Ti4VRh3 (I4/mmm) | r2SCAN | formation energy -0.68 eV atom⁻¹
Li₂GaH₅ (#141) | r2SCAN + SOC | valence-band spin splitting 0.00 meV | valence-band spin-splitting constant 0.00 eV Å | energy separation of the spin-split conduction bands 0.00 meV | SOC-induced spin-splitting parameter α (conduction band) 0.00 eV Å
K₄(O₂)₆Br (#204) | r2SCAN | formation energy -0.70 eV atom⁻¹
Ag₂SnTeS₂ (#44) | r2SCAN + SOC | valence-band spin splitting 20 meV | valence-band spin-splitting constant 1.1 eV Å | energy separation of the spin-split conduction bands 40 meV | SOC-induced spin-splitting parameter α (conduction band) 1.6 eV Å
C6H4LiNO3 (C2/c) | r2SCAN+rVV10 | electron effective mass m* 3.30 m0
Tl₃AcU₂Te₆ (#12) | r2SCAN+rVV10 shifted to the HSE06 gap | n∞ 3.03 | electronic dielectric constant 9.16 | real refractive index (589 nm) 2.81 | optical anisotropy Δn in the long-wavelength limit 0.298 | Δn at 589 nm 0.535 | direct absorption onset at α = 1 μm⁻¹ 1.40 eV
WNiIr (#44) | r2SCAN | mean W Bader volume 13.1 Å³ | mean Ni Bader volume 10.8 Å³ | mean Ir Bader volume 16.6 Å³
ScCoCuSi₂ (#119) | r2SCAN (remark: metallic, and in good metals electrons carry most of the heat) | B/G ratio 1.73 | vl 6.86 km s⁻¹ | transverse sound velocity 3.92 km s⁻¹ | average sound velocity 4.36 km s⁻¹ | characteristic Debye temperature Θ 537 K | glass limit of κ_lat 1.4 W/mK